Ta2GeC in P63/mmc by MACE-MPA-0 (machine-learned potential) (remark: without LO-TO splitting) => highest phonon wavenumber at q = 0 (without LO–TO splitting) 571 cm⁻¹
CaRh₂GaSi in I4mm by DFT-PBEsol => formation enthalpy -0.9 eV atom⁻¹
ZrHfN2 in R-3m by DFT-PBEsol => atomic volume 12 Å^3/atom
Sn₂PbSiO₈ in C2/m by DFT (LDA) (remark: doubtful: it includes the strain energy of another functional's geometry) => formation enthalpy -1.9 eV atom⁻¹
In₃Zn in Pm-3m by PET-OMAD-S (machine-learned potential) => isotropic aggregate VP 2.685 km/s, transverse elastic wave velocity in the polycrystal 1.048 km/s, Debye characteristic temperature from elastic data 124.4 K
Mg2AgInSe4 in I-42m, at 2 GPa by DFT (r2SCAN) => relative volume variation -3.629 %
half-Heusler LiZnAs, uniaxial strain ε = +1% along [110] by DFT-PBEsol => atomic volume 17 Å^3/atom
YBi₃O₄Se₂ in Amm2, -0.5% (001) biaxial strain by DFT-PBEsol (remark: without LO-TO splitting) => highest phonon wavenumber at q = 0 (without LO–TO splitting) 525 cm⁻¹
antifluorite Li2Te in Fm-3m, -1.5% biaxial strain in the (001) plane by r2SCAN+D3(BJ) => lowest optical phonon frequency at Γ (imaginary shown as negative) 275.3 cm⁻¹, orientationally averaged electronic relative permittivity εr,∞ 4.634, directionally averaged long-wavelength refractive index 2.153, Δn (ne − no) 0.011
Cd2Hg3Zn3Se8 in P3m1, on the lattice of Cd2Hg3Zn3S8 by B1WC => calculated band-gap energy 0.9 eV
PdZnSb₂ in P-3m1 by vdW-DF2 => mean density of states in a window of roughly ±0.2 eV centred on EF 0.461 states/eV per atom, mean carrier speed at the Fermi energy 5.764 10⁵ m/s
Sc2S2Te in Immm by LMBJ => calculated Eg (direct) 1.683 eV
Au₂ZnSiSe₂S₂ in C2 by optPBE-vdW (remark: doubtful: this method may have relaxed the cell to another structure than the given one) => atomic volume 24 Å^3/atom
AgGaGeO4 in I-4 by DFT-PBEsol => GH 21.10 GPa, polycrystalline Young's modulus (Hill) 57.75 GPa, elastic stiffness coefficient c11 104.1 GPa, elastic stiffness coefficient c12 59.82 GPa, elastic stiffness coefficient c13 64.23 GPa
Zn₂PbO₄ in Fd-3m, constrained to the Ni₂PbO₄ lattice by DFT-PBEsol (remark: without LO-TO splitting) => highest phonon wavenumber at q = 0 (without LO–TO splitting) 640 cm⁻¹
LaAl₂Si₂ in P-3m1, +3% (0001) biaxial strain by DFT-PBEsol => mean density of states in a window of roughly ±0.2 eV centred on EF 0.379 states/eV per atom, total energy per atom referenced to zero strain 13.23 meV/atom, mean in-plane stress σ∥ (positive = tensile) 3.269 GPa
ScRuNiAl in F-43m by GAM => calculated band-gap energy 0.0 eV
SbNTe in P2₁/c, +1% (001) biaxial strain by rVV10 (remark: without LO-TO splitting) => highest phonon wavenumber at q = 0 (without LO–TO splitting) 2290 cm⁻¹
Sc₂RuPt in P4/mmm by DFT-PBEsol => elastic stiffness coefficient c33 269.1 GPa, elastic stiffness coefficient c44 63.86 GPa, Poisson's ratio νH in the Hill approximation 0.307, isotropic aggregate VP 5.101 km/s, transverse elastic wave velocity in the polycrystal 2.689 km/s, Debye characteristic temperature from elastic data 351.9 K
Al3NP2 in P3m1, at 5 GPa by DFT (r2SCAN) => lowest optical phonon frequency at Γ (imaginary shown as negative) 92.33 cm⁻¹
Ta2V2CN3 in Pmm2 by DFT-PBEsol => atomic volume 10 Å^3/atom
BaHfSb2O8 in C2/m by r2SCAN+D3(BJ)-ATM => calculated band-gap energy 3.2 eV
Ta₃W₂Mo in Cmmm by AM05 => atomic volume 16 Å^3/atom
ScPtPdIn in F-43m by MACE-MPA-0 (machine-learned potential) => atomic volume 18 Å^3/atom
BeMg3SeTe3 in Cm by DFT-PBEsol => hole effective mass (harmonic mean over directions) 0.499 m_e, GH 14.80 GPa, polycrystalline Young's modulus (Hill) 39.74 GPa, Poisson's ratio νH in the Hill approximation 0.343, isotropic aggregate VP 3.949 km/s
HfS₂ in R-3m by r2SCAN+rVV10 => atomic volume 23 Å^3/atom
SrRuP in P4/nmm, -1.6% (001) biaxial strain by SCAN => calculated band-gap energy 0.0 eV
TaMoW₃ in I4mm by DFT (r2SCAN) => crystal density 16.97 g/cm³, avg. NN distance rNN 2.742 Å, lattice constant a 3.184 Å, c-axis lattice parameter 15.99 Å, average distance from the Mo site to its 8 nearest neighbors 2.745 Å
Mg3Sb2 in P-3m1 by DFT-PBEsol (remark: without LO-TO splitting) => highest phonon wavenumber at q = 0 (without LO–TO splitting) 246 cm⁻¹
chalcopyrite ZnGeSb₂ in I-42d, -1.5% (001) biaxial strain by DFT (r2SCAN) => total energy per atom referenced to zero strain 3.558 meV/atom, mean in-plane stress σ∥ (positive = tensile) -1.361 GPa
SrMgZn₂F₈ in Cmmm, +2.4% (001) biaxial strain, out-of-plane dimension fixed by hybrid DFT (HSE06) => calculated Eg (direct) 7.145 eV
tetragonal VIr, applied [110]–[001] shear of +1.8% by hybrid DFT (HSE06) => mean density of states in a window of roughly ±0.2 eV centred on EF 0.759 states/eV per atom, mean carrier speed at the Fermi energy 5.903 10⁵ m/s, total energy per atom referenced to zero strain 2.159 meV/atom, τ 2.912 GPa